Simulation summary

| Crystal | Symmetry | Theory | Volume [Å³ per atom] |
|---|---|---|---|
| tetragonal Hf2Zr2MoWIr2 | P-4m2 | r2SCAN+SOC | 18 |
| CdHg3SeS3 | R3m | r2SCAN meta-GGA | 27 |
| orthorhombic Ag2CuPS4 | Aem2 | PET-OMat-S+D3(BJ) (machine-learned potential) | 19 |
| CsBr2 | C2/m | HSE06 hybrid DFT | 48 |